Calculated properties

Crystal  System  Functional  Remark  Mixing energy relative to isostructural InSe and GaSe sheets [meV atom⁻¹]
In3Ga5Se8  sheet  PET-OMat-S+D3(BJ) (machine-learned potential)  doubtful: the cell and its end members may not have kept one structure  12.41
In3GaSe4  atomically thin sheet  PBE+D3(BJ)  doubtful: it includes the strain energy of another functional's geometry  10.93